Calculated properties

We ran transition-state theory on rev-vdW-DF2//r2SCAN+rVV10 (no better than guessing on published processes) on the initial uptake of B2H6 with no inhibitor on bare Si(100), with buckled dimers (p(2×2)) versus amorphous Si2N2O with 1.7 NH2, 3.4 OH and 3.4 NH per nm² (precursor partial pressure 10 Pa) (remark: this method missed its lab check on sticking probabilities; first steps on ideal surfaces, not a film's selectivity; one patch of a glass that a learned potential made; the limits are for a further step that takes 1 s or no time; the slab has a lower form; this approach missed its lab check on selectivity; uptake on Si2N2O may be too low; uptake on bare Si may be too low) and found that its lower-bound log10 uptake selectivity (rate on bare Si over rate on Si2N2O) at 400 °C is 2.4, its lower-bound log10 uptake selectivity (rate on bare Si over rate on Si2N2O) at 500 °C is 0.5, its lower-bound log10 uptake selectivity (rate on bare Si over rate on Si2N2O) at 600 °C is -1.0, its upper bound on log10 of the ratio of the uptake rate on bare Si to that on Si2N2O at 400 °C is 5.7, its upper bound on log10 of the ratio of the uptake rate on bare Si to that on Si2N2O at 500 °C is 4.9 and its upper bound on log10 of the ratio of the uptake rate on bare Si to that on Si2N2O at 600 °C is 4.3.
When 4H-SiC (P63mc) with In on 2.08% of the Si sites (1.0×10²¹ cm⁻³) (periodic array of neutral dopants, site beside 4 C (hexagonal), at the undoped r2SCAN lattice, site symmetry 3m, no spin-orbit coupling) is calculated with DFT (r2SCAN) (remark: not checked against measurements; another form is close in energy, and other methods may prefer it; one dopant per cell can't show mixed charge states), the number of free holes per dopant atom is 1.
When gaseous Ge(OEt) (name: ethoxogermanium) is calculated with PBE0-D3(BJ)//ωB97X-D3(BJ) (remark: not checked against measurements), the ionization energy without geometry relaxation is 6.85 eV, the adiabatic ionization potential is 6.42 eV, the vertical EA is 0.58 eV, the adiabatic electron affinity (AEA) is 0.75 eV and the VDE (anion) is 0.86 eV.
We ran r2SCAN on HSE06 geometries on a tantalum interstitial defect (Ta_i) in beta-silicon nitride (charge +3, spin 1, about S6 symmetry, nucleus: Ta with 6 N at 2.34 Å, part of the defect and with the most spin) (remark: transition-metal guests' couplings missed their lab check; the orbital term is left out, and may be large; the isotropic part lacks core polarization; in a test radical the isotropic part was over 25% off the all-electron value) and found that its ¹⁸¹Ta anisotropic hyperfine parameter b (A∥ = a + 2b) is 0.37 MHz.
We ran LAK on r2SCAN geometries on a Ga atom (bonded to 4 O at 1.82 to 1.89 Å) in amorphous Ga-Zn mixed oxide with a molar Ga-to-Zn ratio of 2:1 (no defects, quench #2) (remark: such values missed their lab check; a learned potential made the glass) and found that its quadrupole interaction constant C_Q of the ⁷¹Ga nucleus is 18.9 MHz.
When Hf on Si's site next to interstitial O in alpha-quartz SiO2 (P3221) (charge 0, atom: O with 1 O at 1.54 Å, 1 Hf at 2.05 Å and 1 Si at 2.08 Å, part of the defect) is calculated with HSE06 ΔSCF on r2SCAN geometries (remark: such values missed their lab check), the O 1s BE shift vs. pristine crystal is 0.88 eV.
When the transition state of the gas-phase reaction HfCpCl3 + SiH(OSiH3)3 → Hf(Si(OSiH3)3)Cl3 + CpH (singlet path; second reactant: a molecular model of a hydride; surface modeled: silica) is calculated with ωB97X-D3(BJ) (remark: another of the model's groups binds in the highest saddle, which may lie too low), the forming H–C bond length is 1.12 angstrom and the Mayer bond order of the forming H-C bond is 0.85.
When NH3 overlayer on CsCl-structured RuSi(110) with both Ru and Si exposed (slab cell with a surface area of 0.97 nm²) is calculated with RPBE//rev-vdW-DF2 (remark: not checked against measurements; at best metastable in rev-vdW-DF2), the average chemisorption or physisorption energy per adsorbate at 7.2 per nm², negative if bound is 0.06 eV.
We ran hybrid DFT (HSE06) on Mn on Si's site in zinc-blende SiGe (F-43m) (an ordered alloy, net spin 4 μB at charge -1 and 5 μB at charge -2) and found that its (2-/-) double acceptor level above the valence band is 0.67 eV and its (2-/-) double acceptor level below the conduction band is 0.42 eV.
When the reaction Ti(N(CH3)2)(Cp)* → Ti(Cp)* + N(CH3)2* on Si/Ti-terminated C54-TiSi2(131) (axes a < b < c) is calculated with RPBE//rev-vdW-DF2 (remark: this method puts whole depositions too far uphill), the reaction energy for separately adsorbed reactants and products is 0.56 eV.
When gaseous PtCp(OH) (name: (cyclopentadienyl)(hydroxo)platinum) is calculated with ωB97M-V//ωB97X-D3(BJ), the positive-ion energy change on relaxing from the neutral's geometry is -0.81 eV and the E_anion(relaxed) − E_anion(vertical attachment) for an anion that rearranges is -0.58 eV.
We ran DFT (r2SCAN) on tetragonal HfO2:Sc,P (P42/nmc, 9.38% Sc and 9.38% P relative to all cations) (zero external stress, random alloy modelled by one Hf26Sc3P3O64 SQS) (remark: not checked against measurements; the tetragonal cell is distorted, and is tetragonal only on average) and found that its pseudocubic short-axis length is 5.015 angstrom, its middle pseudocubic lattice parameter is 5.110 angstrom and its longest cell edge in the pseudocubic setting is 5.184 angstrom.
We ran DFT (r2SCAN) on an In atom (bonded to 5 O and 1 H; to 6 O without the defect; 2.00 Å from the defect) at an O vacancy holding two H (charge 0; as two H on metals; the missing O was bonded to 2 In, 1 Ga and 1 Zn; nearest metals Zn at 2.0 Å, Ga at 2.4 Å, In at 2.5 Å, In at 2.5 Å and Ga at 3.3 Å) in amorphous InGaZnO4 of low density (4.75 g/cm³) (remark: not checked against measurements; a learned potential made the glass; with the core hole its sign may differ) and found that its In 1s BE shift (initial state only) vs. mean In BE of the defect-free film is -0.08 eV and its change in the atom's initial-state In 1s binding energy on introducing the defect is 0.13 eV.
We ran r2SCAN+rVV10 on HfCp(NMe2)3 adsorbed on bare W(110) (molecular adsorbate, areal density 0.88 nm⁻²) and found that its length of the shortest adsorbate-to-surface N-W bond is 2.27 angstrom, its length of the shortest adsorbate-to-surface H-W bond is 2.13 angstrom, its largest adsorption-induced change in Hf-N bond length is 0.167 angstrom, its largest adsorption-induced change in Hf-C bond length is 0.119 angstrom and its largest adsorption-induced change in C-H bond length is 0.034 angstrom.
We ran r2SCAN+rVV10 on the reaction HfCl4 → HfCl3* + Cl* (dissociative adsorption) on bare surface of amorphous HfO2 (A_cell = 1.19 nm²) (remark: one patch of a glass that a learned potential made; charges from the smooth valence density) and found that its q_Bader(reacting O) at the TS is -1.32 e and its q_Bader(reacting Cl) at the TS is -0.67 e.
We ran TASK on V_O near the a-HfO2/a-SiO2 interface (layer: amorphous HfO2, distance from interface 1: 5.5 Å, bonded atoms: 3 Hf) (remark: one site in one model; a lower structure may be missing; the same calculation in HSE06 missed its lab check) and found that its thermodynamic charge-state transition energy (+2/+1) measured from the valence band top of amorphous HfO2 is 3.23 eV.
We ran B2GP-PLYP-D3(BJ)//ωB97X-D3(BJ) on the dissociative attachment of a free electron to PO(OH) (gas phase, products P(OH)⁻ and O) (remark: not checked against measurements) and found that its thermodynamic energy threshold E_thr at 0 K is 6.50 eV.
When tetragonal (P42/nmc) HfO2 with Y on 12.5% of the cation sites and Nb on 12.5% of the cation sites (stress-free, one quasi-random Hf24Y4Nb4O64 cell) is calculated with DFT (LDA) (remark: not checked against measurements), the orientationally averaged ε_∞ is 5.30.
We ran rev-vdW-DF2 on the reaction Mo(HF)(NH)F* → Mo(NH)F* + HF* on Mo/N-terminated β-Mo2N(001) and found that its Mo-F separation at the saddle point for the dissociating bond is 3.37 angstrom, its magnitude of the imaginary frequency at the transition state in the rigid-slab approximation is 37 cm⁻¹, its net adsorbate charge at the transition state from Bader analysis is -0.76 e and its E_ZPE(TS) − E_ZPE(IS) is -0.06 eV.
We ran scalar-relativistic r2SCAN on the isolated neutral Cu–Br diatomic system (lowest-energy state found, zero impact parameter, as a function of c.m. collision energy) (remark: not checked against measurements) and found that its internuclear separation at closest approach for E = 1 eV is 1.635 angstrom, its internuclear separation at closest approach for E = 3 eV is 1.570 angstrom, its internuclear separation at closest approach for E = 10 eV is 1.430 angstrom, its internuclear separation at closest approach for E = 30 eV is 1.239 angstrom, its internuclear separation at closest approach for E = 100 eV is 1.000 angstrom and its internuclear separation at closest approach for E = 300 eV is 0.797 angstrom.
When the gas-phase dissociation SiF2(OMe)⁺ → SiF(OMe) + F⁺ is calculated with ωB97M-V//ωB97X-D3(BJ) (remark: not checked against measurements), the D(0 K) is 13.96 eV.
We ran r2SCAN+rVV10 on wurtzite AlN with Zn on 8.33% of the cation sites and V on 4.17% of the cation sites (stress-free, one quasi-random Al42Zn4V2N48 cell) and found that its ECN of N is 3.9 and its average bond length of N is 1.891 angstrom.
When the reaction Ru(tmm)(CO)3 → Ru(tmm)(CO)2* + CO* (Ru(tmm)(CO)3 = tricarbonyl(trimethylenemethane)ruthenium) at a full inhibitor layer of benzenethiol (bound by PhSH → C6H5S* + ½ H2; 2.8 per nm²), less one molecule per cell, on bare (100) face of TiN (lateral cell area 1.78 nm², under 10 Pa of gas) is calculated with transition-state theory on r2SCAN+rVV10 (remark: not checked against measurements; a spectator ligand has slipped on or left its metal; an unconfirmed saddle; its electronic state is in doubt; the product can fall back, so it assumes a further step that takes 1 s; with estimated vibrations), the log10 of the net rate per site in s⁻¹ at 150 °C, ignoring competing reactions is -8.2, the log10 of the net rate per site in s⁻¹ at 250 °C, ignoring competing reactions is -7.1 and the log10 of the net rate per site in s⁻¹ at 350 °C, ignoring competing reactions is -6.8.
We ran LAK on r2SCAN geometries on a Zn atom (bonded to 4 O; 3.89 Å from the defect) at an O vacancy (charge +2; the missing O was bonded to 1 In and 3 Zn; nearest metals Zn at 1.7 Å, In at 2.0 Å, Zn at 2.6 Å, Zn at 3.1 Å and Zn at 3.2 Å) in amorphous In-Zn mixed oxide with a molar In-to-Zn ratio of 1:3 (remark: such values missed their lab check; a learned potential made the glass) and found that its C_Q(⁶⁷Zn) is 30.1 MHz.
We ran DD-RSH-CAM on a palladium-on-silicon substitution (Pd_Si) in tetragonal Ge1 Si3 (P-4m2) (ordered alloy, Wyckoff position 1c coordinated by 4 Si atoms at 2.36 Å on average) (remark: this method missed its lab check) and found that its highest thermodynamically stable charge state is 1 e and its minimum stable charge state is -1 e.
We ran scalar-relativistic r2SCAN on an isolated pair of neutral F and Ne atoms (lowest electronic state found, spin-unrestricted) and found that its net number of unpaired electrons at 0.07 Å is 1, its net number of unpaired electrons at 0.1 Å is 1, its net number of unpaired electrons at 0.125 Å is 1, its net number of unpaired electrons at 0.15 Å is 1, its net number of unpaired electrons at 0.2 Å is 1 and its net number of unpaired electrons at 0.25 Å is 1.
We ran DFT (r2SCAN) on an O atom (bonded to 2 Ga and 1 Zn; 3.95 Å from the defect) at interstitial H (charge -1; as a hydroxyl; nearest metals Ga at 2.4 Å, Zn at 2.5 Å, Zn at 2.5 Å, In at 2.6 Å and Ga at 2.8 Å) in amorphous mixed oxide of indium, gallium and zinc in the atomic proportions 1:2:1 (remark: such values missed their lab check; a learned potential made the glass; metals trap two of the electrons, and in HSE06 such forms are almost never as stable as charge +1) and found that its ¹⁷O C_Q is 5.44 MHz and its η (EFG) is 0.46.
We ran harmonic transition-state theory on rev-vdW-DF2 on the reaction Ir(PF3)4* → Ir(PF3)3* + PF3* on Si-terminated IrSi(011) (axes b < a < c) (remark: this method missed its lab check on barriers) and found that its log10 of the forward rate coefficient in s⁻¹ at 200 °C is 10.4, its log10 of the forward rate coefficient in s⁻¹ at 300 °C is 10.8, its log10 of the forward rate coefficient in s⁻¹ at 400 °C is 11.0 and its log10 of the reverse rate constant in s⁻¹ at 300 °C, per site at unit coverages is -6.1.
We ran DFT (r2SCAN) on an O atom (bonded to 1 In and 2 Zn; 3.84 Å from the defect) at interstitial H (charge -1; as a hydroxyl; nearest metals Zn at 2.4 Å, Zn at 2.5 Å, Ga at 2.5 Å, Zn at 2.8 Å and In at 3.1 Å) in amorphous mixed oxide of indium, gallium and zinc in the atomic proportions 1:3:2 (remark: such values missed their lab check; a learned potential made the glass; metals trap two of the electrons, and in HSE06 such forms are almost never as stable as charge +1; includes a lasting rearrangement of the glass) and found that its ¹⁷O C_Q is 5.53 MHz and its η (EFG) is 0.54.
We ran RPBE//rev-vdW-DF2 on CH3CHCH2* → CH2CHCH2* + H* on Rh(111) precovered with 4.0 CH3C/nm² (slab cell with a surface area of 1.01 nm²) and found that its activation energy of the reverse reaction from the separately adsorbed products is 0.78 eV and its coverage-induced shift of the transition-state energy from its clean-surface value, both relative to the gas phase is 0.49 eV.
When tetraisopropoxohafnium adsorbed on Cu2O(100) with bridging OH at an areal density of 5.6/nm², standing in for copper's native oxide (in-plane cell area 1.43 nm²) is calculated with transition-state theory on optB88-vdW//r2SCAN+rVV10 (remark: not checked against measurements; crowded by its periodic images; includes a rearrangement of the surface), the Arrhenius parameter E_a of molecular desorption at 250 °C is 1.72 eV, the 150 °C rate constant for desorption as the intact molecule, as log10(k/s⁻¹) is 2.0, the 250 °C rate constant for desorption as the intact molecule, as log10(k/s⁻¹) is 6.0, the 350 °C rate constant for desorption as the intact molecule, as log10(k/s⁻¹) is 8.6 and the 450 °C rate constant for desorption as the intact molecule, as log10(k/s⁻¹) is 10.5.
We ran B2GP-PLYP-D3(BJ)//ωB97X-D3(BJ) on the gas-phase ion-pair formation e⁻ + [MgF2]2 → MgF2⁺ + MgF2⁻ + e⁻ (remark: not checked against measurements) and found that its thermodynamic energy threshold E_thr at 0 K is 14.75 eV.